{"formula": "Ca6La3Os", "sg": "P21/m", "xc": "r²SCAN", "total magnetic moment per atom [μ_B/atom]": 0.05}
{"formula": "LaBr2F", "sg": "P63/mmc", "xc": "r²SCAN", "total magnetic moment per atom [μ_B/atom]": 0.00}
{"formula": "CuS (cupric sulfide)", "sg": "F-43m", "xc": "r²SCAN", "total magnetic moment per atom [μ_B/atom]": 0.00}
{"formula": "Pd2Se3S", "sg": "P-1", "xc": "r2SCAN+rVV10", "total magnetic moment per atom [μ_B/atom]": 0.00}